Calculated properties

Compound & Symmetry & Theory & Result \\
\hline
LaWO4F & C2/m & HSE06 & calculated least direct gap 6.07 eV; calculated band gap with spin-orbit coupling 5.97 eV; calculated least direct gap with spin-orbit coupling 6.06 eV \\
CoAl$_{2}$Br$_{8}$ & C2/m & HSE06 & calculated least direct gap 3.71 eV \\